Simulation summary

Be1 Nb2 Rb4 Te8 (P-1) was studied in r2SCAN+rVV10, where its ΔHf equals -0.8 eV atom⁻¹.
the Ba3 Hf1 N6 Ti2(0 0 1) surface (C2/m) was studied in DFT-r2SCAN (remark: on (001), C next to Ba, H to Ba and N), where its kinetic barrier to dissociative adsorption of CH4 gas with the r2SCAN meta-GGA equals 0.38 eV, its r2SCAN activation energy for dissociation of adsorbed CH4 equals 0.51 eV and its CH4 dissociation TS energy (r2SCAN) equals 0.38 eV.
Cs1 Ir3 La3 Si10 (Amm2) was studied in DFT-r2SCAN, where its net magnetic moment μ equals 0.0 Bohr magnetons per atom.
Within DFT-HSE06, Cd2 O1 S1 (I-42d) is found to have a calculated Eg (direct) of 1.32 eV and a bandgap calculated with spin–orbit coupling (SOC) of 1.32 eV.